## orthorhombic V-Mo compound VMo3 in Immm
r2SCAN+SOC results
density of electronic states g(E) within roughly 0.2 eV on either side of the Fermi level: 0.481 states/eV per atom
mean carrier speed at the Fermi energy: 7.037 10⁵ m/s

## hexagonal scandium nickel silicide (Sc2Ni3Si) in P63/mmc, (10-10) surface, 4.3 Å slab
DFT-r2SCAN results
workfunction: 3.5 eV

## La2Pd4Ge3Si in P-4m2
DFT-r2SCAN results
density of electronic states g(E) within roughly 0.4 eV on either side of the Fermi level: 0.492 states/eV per atom

## VRh3 in Pm-3m, (111) surface, 8.7 Å film
DFT-HSE06 results
density of electronic states g(E) within roughly 0.2 eV on either side of the Fermi level: 0.781 states/eV per atom

## orthorhombic Zr-Co compound Zr4Co in Ibam, (110) surface, 10.9 Å slab
DFT-HSE06 results
remark: doubtful: it includes the strain energy of another functional's geometry
surface formation energy: 1.3 J/m²

## orthorhombic Ca-Cu-Ga compound Ca2Cu2Ga in Immm, (100) surface, 4.2 Å slab
DFT (LDA) results
workfunction: 2.7 eV

## Ti2Mo6CN3 in C2, neutral N vacancy (next to 6 Mo), 36-atom cell, from the pure elements
PET-OMat-S (machine-learned potential) results
formation energy E_f: 1.4 eV

## tetragonal Tl5Te2Br in I4/mcm, neutral Tl antisite on the Te site (Tl_Te), supercell of 32 atoms
DFT-r2SCAN results
mean radial shift ⟨Δr⟩ of the defect's first neighbours (negative if inward): 0.001 Å
largest atomic shift in the host crystal: 0.228 Å

## rhombohedral Ag-Sn compound Ag5Sn in R32
rev-vdW-DF2 results
atomic volume: 19 Å³ per atom

## tetragonal GeS2 (germanium disulfide) in P42/nmc, Pt at the Ge position (Pt_Ge), 1 of 8 replaced
r2SCAN+D3(BJ) results
n(589 nm): 2.745
imaginary part of the refractive index at 589 nm: 0.413
n(193 nm): 2.011

## monoclinic W-Ag compound W5Ag2 in C2/m
DFT-HSE06 results
calculated bandgap energy: 0.0 eV

## orthorhombic zirconium molybdenum germanide (ZrMoGe) in Pnma, (010) surface, 5.3 Å slab
DFT-HSE06 results
calculated bandgap energy: 0.0 eV

## chalcopyrite CuBSe2 in I-42d, Ga substituting for B, 1 in 8
r2SCAN+D3(BJ) results
calculated largest energy gap near the Fermi level: 1.756 eV
calculated HOMO-LUMO gap: 1.756 eV

## BaYbLuNiO5 in Imm2
DFT-r2SCAN results
remark: 4f moments left out
net magnetization: 0.2 μB per atom

## orthorhombic Ti-Ga compound Ti2Ga in Cmcm, Hf at the Ti position (Hf_Ti) (next to 6 Ga and 6 Ti), 6.25% Hf doping
DFT-r2SCAN results
unit cell dimension a: 3.058 Å
cell length b: 14.01 Å
unit cell dimension c: 4.569 Å
avg. dopant–NN distance (12 neighbors): 2.917 Å
ΔV_atom/V_atom: 1.331 %

## Fe3Al in Fm-3m, Zn substituting for Fe (next to 8 Fe), 1 in 24
DFT-PBEsol results
substitution energy: 0.4 eV

## L11 AuCu, Ni at the Au position (Ni_Au), 1 of 16 replaced
MACE-MPA-0 (machine-learned potential) results
substitution energy: 0.1 eV

## rhombohedral KClF6 in R-3
PET-MAD-S 1.6+D3(BJ) (machine-learned potential) results
remark: without LO-TO splitting
highest phonon wavenumber at q = 0 (without LO–TO splitting): 570 cm-1

## triclinic Cs4IrS3O in P1
DFT (LDA) results
remark: not the ground state; doubtful: the smearing may have much effect on the result
net magnetization: 0.2 μB per atom

## monoclinic Sn2SiS4 in Cm
mBJ results
remark: doubtful: the cells may differ in a second way, such as a distortion that only some of them made, so their differences needn't come from the stated change
harmonic average of the effective mass of holes over crystal directions: 0.732 m_e

## rhombohedral sodium silver lead chloride (Na2AgPbCl6) in R3
DFT (LDA) results
density of electronic states g(E) within roughly 0.4 eV on either side of the Fermi level: 0.297 states/eV per atom

## orthorhombic Mg-Ni-In compound MgNiIn in Pnma, (100) surface, 4.3 Å slab
DFT-r2SCAN results
surface formation energy: 1.1 J/m²

## orthorhombic V-Ir compound V3Ir5 in Amm2, Pd at the Ir position (Pd_Ir) (site 2 of 3), 1 of 20 replaced
DFT-HSE06 results
remark: doubtful: it includes the strain energy of another functional's geometry
substitution energy: 0.6 eV

## triclinic titanium tin selenide (Ti2Sn3Se10) in P-1, I at the Se position (I_Se) (site 2 of 5), 1 of 20 replaced
MACE-MPA-0 (machine-learned potential) results
remark: doubtful: it includes the strain energy of another functional's geometry
substitution energy: -0.3 eV

## hexagonal Ti-Pt-Ag-Al compound Ti2PtAgAl2 in P-6m2, (11-20) surface, 8.8 Å slab
optB88-vdW results
remark: doubtful: it includes the strain energy of another functional's geometry
surface formation energy: 1.7 J/m²

## GeS, sheet
HISS results
remark: doubtful
EA: 3.8 eV

## tetragonal calcium lanthanum telluride (CaLa4Te5) in I4/mmm, (100) surface, 9.0 Å slab
HISS results
calculated bandgap energy: 0.0 eV

## Ga4Al4N7P in Cm, neutral Ga-on-Al antisite (site 4 of 4), 32-atom cell, from the pure elements
DFT-HSE06 results
remark: doubtful: it includes the strain energy of another functional's geometry
formation energy E_f: 1.8 eV

## monoclinic Pb5Se5S in C2/m
DFT-PBEsol results
density of electronic states g(E) within roughly 0.4 eV on either side of the Fermi level: 0.539 states/eV per atom

## tungsten molybdenum germanide (WMoGe4), (110)-cut slab, approximately 9 Å thick, with Ti on the outermost Mo sites
DFT-PBEsol results
average distance from each atom to its closest neighbor: 2.620 Å
thickness t measured between outermost atomic centres: 7.213 Å
minimum distance d_min from a substitution site to any atom in the rest of the slab: 2.687 Å

## Si4GeCSn2 in Pm
rSCAN results
E_f: 0.4 eV per atom

## orthorhombic SnPbGe4Si10 in Amm2
DFT-PBEsol results
harmonic average of the effective mass of holes over crystal directions: 0.137 m_e
Hill-averaged shear modulus GH: 50.67 GPa
E_VRH: 124.7 GPa
maximum phonon frequency at Γ (simulation cell): 481.5 cm-1
median photon energy hν for optical transitions: 3.253 eV
mixing energy relative to SnGe2Si5 and PbGe2Si5 in the I-42m structure: 0.364 meV atom⁻¹